Task: estimate the PET-OMAD-S (machine-learned potential) result for W3TiCN3 (space group P4mm).
Answer: Voigt–Reuss–Hill shear modulus 123.8 GPa, Hill Young's modulus EH 324.2 GPa, elastic stiffness constant C11 588.6 GPa, elastic stiffness constant C12 352.4 GPa, elastic stiffness constant C13 142.1 GPa and elastic stiffness constant C33 323.5 GPa

Task: estimate the DFT (PBEsol) result for Sr3Au2Mg2P4 (space group P-3m1, #164).
Answer: Voigt–Reuss–Hill shear modulus 42.50 GPa, Hill Young's modulus EH 104.9 GPa, elastic stiffness constant C11 141.6 GPa, elastic stiffness constant C12 48.95 GPa, elastic stiffness constant C13 32.40 GPa and elastic stiffness constant C33 96.29 GPa

Task: estimate the PET-OMAD-S (machine-learned potential) result for Cd2ZnS2Te (space group Imm2, #44).
Answer: Voigt–Reuss–Hill shear modulus 18.85 GPa, Hill Young's modulus EH 50.85 GPa, νH 0.349, longitudinal wave velocity of the polycrystalline aggregate 3.952 km/s, transverse elastic wave velocity in the polycrystal 1.905 km/s and θD from the mean sound velocity 216.1 K

Q: What does DFT (PBEsol) give for K2NaGaI4 (space group P2/m, #10)?
A: The Voigt–Reuss–Hill shear modulus is 7.40 GPa, the Hill Young's modulus EH is 19.13 GPa, the νH is 0.293, the longitudinal wave velocity of the polycrystalline aggregate is 2.610 km/s and the transverse elastic wave velocity in the polycrystal is 1.413 km/s.

Q: What does PET-OMat-S (machine-learned potential) give for Si3GeSn2 (space group I-4m2, #119)?
A: The Voigt–Reuss–Hill shear modulus is 38.29 GPa, the Hill Young's modulus EH is 93.95 GPa, the elastic stiffness constant C11 is 112.5 GPa, the elastic stiffness constant C12 is 20.23 GPa, the elastic stiffness constant C13 is 39.06 GPa and the elastic stiffness constant C33 is 93.92 GPa.

Task: estimate the PET-OMat-S (machine-learned potential) result for In3GaSeS3 (space group Pm, #6).
Answer: Voigt–Reuss–Hill shear modulus 9.96 GPa, Hill Young's modulus EH 24.01 GPa, νH 0.205, longitudinal wave velocity of the polycrystalline aggregate 2.446 km/s, transverse elastic wave velocity in the polycrystal 1.490 km/s and θD from the mean sound velocity 162.8 K

Q: What does DFT-LDA give for In2Ga2As3Sb (space group P3m1, #156)?
A: The Voigt–Reuss–Hill shear modulus is 28.51 GPa, the Hill Young's modulus EH is 73.61 GPa, the elastic stiffness constant C11 is 96.21 GPa, the elastic stiffness constant C12 is 42.80 GPa, the elastic stiffness constant C13 is 30.85 GPa and the elastic stiffness constant C33 is 128.6 GPa.

Q: What does rVV10 give for YAlCl6 (space group C2, #5)?
A: The Voigt–Reuss–Hill shear modulus is 8.20 GPa, the Hill Young's modulus EH is 21.33 GPa and the νH is 0.300.